{"formula": "amorphous InGaZnO4", "case": "reaction In-O + HBr → In-Br + H-O of one molecule with one In-O bond, at one 2.07 Å bond picked for a low product, with the attacked In bonded to 6 O, and the leaving O to 1 Ga and 2 In at angles of 98° and 159° to the bond, before the molecule comes", "xc": "r2SCAN+rVV10", "remark": "a learned potential made the glass", "atoms-in-molecules (AIM) charge on the In undergoing attack [e]": 1.93, "q_Bader(leaving O) [e]": -1.29}